Simulation summary

β-TaNO in P21/c, (001) surface, 10.2 Å film
functional: PBEsol
average nearest-neighbour interatomic distance: 1.969 Å
film thickness measured between the outermost atomic centers: 9.872 Å
shortest interatomic distance: 1.905 Å

HfSSe in P3m1, #156, two-dimensional (2D) nanosheet, thickness of 3 layers
functional: PBE+D3(BJ)
me*: 0.39 m_e

TiMoAl4 in P2/m
functional: PET-OMat-S (machine-learned potential)
remark: without LO-TO splitting
highest phonon wavenumber at q = 0 (without LO–TO splitting): 363 cm^-1

LaMn2Si2 in I4/mmm, #139, Sb atom occupying a Si lattice site, 10% Sb doping, -1.5% biaxial strain in the (001) plane
functional: PBEsol
lattice parameter along the a axis: 3.907 Å
lattice constant c: 10.86 Å
mean distance between the dopant and its 4 nearest neighbours: 2.506 Å
change in cell volume per atom: 1.946 %